Simulation summary

Calculations on the H(i)-Y(Ge) associate in hexagonal GeO2 (charge 0, atom: O with 1 H at 0.99 Å, 1 Ge at 1.80 Å and 1 Y at 2.30 Å, 1.0 Å from the defect) with PBEsol ΔSCF on r2SCAN geometries (remark: such values missed their lab check) yield an O 1s core-level binding energy shift from the defect-free crystal of 1.34 eV.

Calculations on rock-salt MgO with 2 Zr for Mg and 4 Li for Mg in 16 formula units (lowest arrangement found, stress-free, space group C2/m, pseudocubic axes a ≤ b ≤ c) with PBEsol on r2SCAN+rVV10 geometries (remark: not checked against measurements) yield an avg. Zr Born effective charge (BEC, aa component) of 4.66 e, a ⟨Z*_bb⟩ of Zr of 4.49 e, an avg. Zr Born effective charge (BEC, cc component) of 4.49 e, an avg. O Born effective charge (BEC, aa component) of -2.12 e, a ⟨Z*_bb⟩ of O of -2.10 e and an avg. O Born effective charge (BEC, cc component) of -2.10 e.

With r²SCAN, we obtain for a Ga dangling bond (backed by three N) after O addition, near the interface of Si3N4 on the polar faces of Al0.25Ga0.75N (0.6 Å into the Al0.25Ga0.75N from interface 1, the metal face, (0001), of Al0.25Ga0.75N against Si3N4) (remark: one site in one model; the site was built around H, so may be tight; a lower structure may be missing; the passivant also bonds to other atoms; not checked against measurements) a binding energy with respect to free atomic oxygen (positive if favorable) for a Fermi level at the Al0.25Ga0.75N valence band edge of 3.34 eV and a binding energy relative to an isolated O atom with the Fermi level at midgap of Al0.25Ga0.75N (positive = bound) of 6.24 eV.

With PBEsol on HSE06 geometries, we obtain for the Co(Hf) defect in HfZrO4 (Pc) (polar orthorhombic phase, Hf and Zr in alternate (001) planes, charge -3, spin 1, about C1 symmetry, nucleus: Co with 3 O at 2.02 to 2.09 Å, part of the defect and with the most spin) (remark: transition-metal guests' couplings missed their lab check; the orbital term is left out, and may be large) a ⁵⁹Co Fermi contact coupling constant of -184 MHz and a ⁵⁹Co anisotropic HFCC T (A_∥ = a_iso + 2T) of 25.7 MHz.

With HSE06 (relaxed in HSE06), we obtain for the fluorine-on-oxygen substitutional defect in amorphous indium-gallium-zinc oxide (In:Ga:Zn molar ratio of 1:2:1) (at an O site originally bonded to Ga at 1.95 Å, Ga at 1.98 Å, Zn at 2.03 Å, In at 2.16 Å, Fermi level at the conduction band minimum, against ½F2 and ½O2) (remark: a learned potential made the glass; not checked against measurements; one site in one model) a defect formation energy E^f[X^q] for q = +1 of -0.94 eV.

With r²SCAN, we obtain for a Zn atom (bonded to 4 O; 2.37 Å from the defect) at interstitial H (charge +1; as a hydroxyl; nearest metals Zn at 2.3 Å, Zn at 2.4 Å, Ga at 2.5 Å, Zn at 2.6 Å and Ga at 2.7 Å) in amorphous In-Ga-Zn oxide (In:Ga:Zn = 1:3:6) (remark: not checked against measurements; a learned potential made the glass; without the cell's charged background, about 0.2 eV higher per unit of positive charge; with the core hole its sign may differ) an initial-state ΔBE(Zn 1s) vs. the Zn mean in the defect-free film of 0.17 eV and an initial-state Zn 1s core-level binding energy shift relative to the same atom in the defect-free structure of 0.11 eV.

Calculations on the reaction Rh(C2H4)2(acac)* → Rh(C2H4)2* + acac* on Rh(111) precovered with 5.7 NH per nm² (1.57 nm² cell, acac: acetylacetonate) with rev-vdW-DF2 (remark: this method missed its lab check on clean surfaces' barriers; the barrier may be far too high, as the path may not begin at the reactant's lowest pose) yield a barrier height from the adsorbed reactant to the transition state of 0.98 eV.

With HSE06-D3(BJ)//r2SCAN+rVV10, we obtain for the reaction O-H* + Al2Me6 → O-Al2Me5* + CH4 (first ligand exchange) on hydroxylated α-Al2O3(0001) surface bearing 15.3 bridging OH per nm² (1.37 nm² cell) (remark: not checked against measurements) a reaction energy from separated reactants to separated products of -2.40 eV, a net energy change from isolated reactants to isolated products at the most favorable site examined of -2.51 eV, an E(adsorbed products before desorption) − E(separated reactants) of -2.65 eV and a gaseous product desorption energy of 0.25 eV.

Calculations on gaseous SnHCl (name: chlorohydridotin) with binary-encounter-Bethe (BEB) theory on G0W0 levels//ωB97X-D3(BJ) (remark: not checked against measurements) yield a total electron-impact ionization cross section at 10 eV of 0.153 Å², a total electron-impact ionization cross section at 12 eV of 0.738 Å², a total electron-impact ionization cross section at 15 eV of 2.34 Å², a total electron-impact ionization cross section at 20 eV of 4.62 Å², a total electron-impact ionization cross section at 30 eV of 7.21 Å² and a total electron-impact ionization cross section at 50 eV of 8.64 Å².

With LAK on r2SCAN geometries, we obtain for a Zn atom (bonded to 5 O; to 4 O without the defect; 2.57 Å from the defect) at an O vacancy holding two H (charge +2; as one H on metal and a hydroxyl; the missing O was bonded to 2 In and 2 Zn; nearest metals Zn at 1.9 Å, Zn at 1.9 Å, In at 2.6 Å, In at 2.9 Å and Zn at 3.3 Å) in amorphous In-Zn oxide (In:Zn = 1:5) (remark: such values missed their lab check; a learned potential made the glass) a zinc-67 quadrupolar coupling C_Q of 17.7 MHz.

Calculations on the etch reaction SnF4(s) + 2 CO(g) → SnF4(CO)2(g) of SnF4 (bulk) (I4/mmm) with HSE06-D3(BJ)//r2SCAN+rVV10 (remark: only r2SCAN+rVV10 has a lab check's verdict) yield a total reaction energy per atom removed of 1.26 eV.

With transition-state theory on RPBE//r2SCAN+rVV10, we obtain for the etch step (*O)3Si(NH2) + HF(g) → (*O)3SiF + NH3(g) (HF replacing NH2, with a neighbouring group of the surface as the proton's relay) on (101) face of α-cristobalite SiO2 carrying 4.9 NH2 per nm² (1.63 nm² cell) (remark: r2SCAN+rVV10 missed its lab check on barriers; the surface is metastable, as it has a lower form) a log10 reaction rate (s⁻¹ per free site, from gas, 1 Torr, 25 °C) of -17.1, a log10 reaction rate (s⁻¹ per free site, from gas, 1 Torr, 250 °C) of -9.3, a log10 reaction rate (s⁻¹ per free site, from gas, 1 Torr, 600 °C) of -5.2, a log10 of the elementary-step rate constant in s⁻¹ from the adsorbed state at T = 25 °C of -13.4, a log10 of the elementary-step rate constant in s⁻¹ from the adsorbed state at T = 250 °C of -2.7 and a log10 of the elementary-step rate constant in s⁻¹ from the adsorbed state at T = 600 °C of 2.9.

Calculations on gaseous RhCl2(NH2) (name: amidodichlororhodium) with binary-encounter-Bethe (BEB) theory on G0W0 levels//ωB97X-D3(BJ) (remark: not checked against measurements; a ground state's spin is unsure) yield a total electron-impact ionization cross section at 70 eV of 15.9 Å², a total electron-impact ionization cross section at 100 eV of 15.4 Å², a total electron-impact ionization cross section at 200 eV of 12.3 Å², a total electron-impact ionization cross section at 500 eV of 7.27 Å² and a total electron-impact ionization cross section at 1000 eV of 4.41 Å².

With TASK on r2SCAN geometries, we obtain for InSb (F-43m) at a substitutional Se doping level of 2.3×10²⁰ cm⁻³ (Sb-site dopant fraction x = 1.56%) (periodic array of neutral dopants, at the undoped r2SCAN+rVV10 lattice, no spin-orbit coupling) (remark: the same calculation in HSE06 missed its lab check) a computed doping-induced band gap change between the host-like band edges of -0.066 eV.

With PBEsol at r2SCAN's lattice, we obtain for the Te(P)-Si(Ga) associate in 3C-GaP (charge 0, C3v symmetry, local vibrational mode: the highest of 3, 2-fold degenerate) a harmonic vibrational frequency (64-site supercell, single k-point) of 441 1/cm.

Calculations on the In(Ta) defect in ferroelectric LiTaO3 (in the growth that favours it most, with chemical potentials relative to the elements of -2.98 eV for In and -8.51 eV for Ta) with r2SCAN with HSE06 band edges (remark: not checked against measurements) yield a formation energy (charge +2, Fermi level at VBM) of 1.58 eV.

Calculations on MoSSe bilayer halfway between AbA BcB and AbA CaC stacking, lower layer Se-Mo-S and upper layer S-Mo-Se from the bottom (at +4% biaxial strain, sites lettered from the bottom, anions in capitals) with HSE06-D3(BJ) on r2SCAN+rVV10 geometries (remark: not checked against measurements; sensitive to the layer spacing, which this method didn't relax) yield an E − E(AbA BcB) of 29.04 meV per unit cell.

With r2SCAN + transition-state theory with r2SCAN vibrations, we obtain for the Lu(i) defect in orthorhombic LuSi (Cmcm) (remark: this method missed its lab check on diffusion in compounds; its lowest form is Lu on Si's site plus Si interstitial) a log₁₀ of the defect's own diffusivity parallel to c (cm²/s, not multiplied by defect concentration) at 300 °C of -14.9.

Calculations on an O atom (neighbours Zn at 1.85 Å (which has 4 O), Ga at 2.07 Å (4 O), In at 2.12 Å (5 O), In at 2.13 Å (6 O); 2.95 Å from the defect) at an O vacancy (charge +1; the missing O was bonded to 3 Ga; nearest metals Ga at 1.8 Å, Ga at 2.1 Å, Ga at 3.0 Å, Zn at 3.1 Å and Ga at 3.5 Å) in a-In–Ga–Zn–O with cation ratio In:Ga:Zn = 1:4:1 with LAK on r2SCAN geometries (remark: a learned potential made the glass; this form is never the stable one in HSE06) yield a spin-up minus spin-down s-electron count in the atomic PAW sphere of 0.007 electrons and a p-orbital spin population in the atom's PAW sphere of 0.034 electrons.

Calculations on gaseous i-C3F7OCH3 (name: heptafluoroisopropyl methyl ether) with G0W0@ωB97X-D3(BJ)//ωB97X-D3(BJ) yield a binding energy of occupied level 1, counted from the highest, with levels of like energy grouped of 12.2 eV, a binding energy of occupied level 2, counted from the highest, with levels of like energy grouped of 13.2 eV, a binding energy of occupied level 3, counted from the highest, with levels of like energy grouped of 14.2 eV, a binding energy of occupied level 4, counted from the highest, with levels of like energy grouped of 15.3 eV, a binding energy of occupied level 5, counted from the highest, with levels of like energy grouped of 15.8 eV and a binding energy of occupied level 6, counted from the highest, with levels of like energy grouped of 16.0 eV.

Calculations on the reaction HCOOH* → HCOO* + H* on Ru(0001) precovered with 1.3 hfac per nm² (1.59 nm² cell, hfac: hexafluoroacetylacetonate) with RPBE//rev-vdW-DF2 (remark: not checked against measurements; an adsorbed state may be short-lived) yield a ΔE_rxn (species adsorbed separately) of -0.67 eV.

Calculations on a free-standing (101) film of 6 cation layers cut from tetragonal (P42/nmc) Hf0.5Zr0.5O2 (indexed on a 3.6 × 3.6 × 5.2 Å cell, Hf and Zr in alternate planes, bare, doped with 1 Be for Hf and 1 O vacancy per 45 Å² cell, dopants in the middle layers) with r2SCAN+rVV10 (remark: not checked against measurements; the doped film is only metastable; includes a rearrangement of a face) yield a solution energy per Be from wurtzite-type (B4) BeO, precipitating monoclinic HfO2 of 2.584 eV per Be and a magnitude of the doping-induced change in the vacuum-level step of 0.35 eV.

With r²SCAN, we obtain for an O atom (bonded to 3 In and 1 Zn; 2.99 Å from the defect) at interstitial H (charge +1; as a hydroxyl; nearest metals In at 2.5 Å, In at 2.7 Å, In at 2.8 Å, Zn at 2.9 Å and Zn at 3.1 Å) in a-In–Ga–Zn–O with cation ratio In:Ga:Zn = 2:1:3 (remark: not checked against measurements; a learned potential made the glass; without the cell's charged background, about 0.2 eV higher per unit of positive charge; with the core hole its sign may differ) an initial-state ΔBE(O 1s) vs. the O mean in the defect-free film of 0.18 eV and an initial-state O 1s core-level binding energy shift relative to the same atom in the defect-free structure of 0.24 eV.

Calculations on interstitial-type O defect near the boundary of non-crystalline Al2O3 on non-crystalline InGa3Zn2O8 (0.8 Å into the amorphous InGa3Zn2O8 from interface 1, bonded to 1 O + 1 Zn at charge +1, bonded to 1 Al + 1 Ga + 1 Zn at charge -2, Fermi level at the VBM of amorphous InGa3Zn2O8, against O2 molecules) with HSE (remark: one site in one model; not checked against measurements) yield an E^f (q = +1) of -0.72 eV and an E^f (q = 0) of 0.97 eV.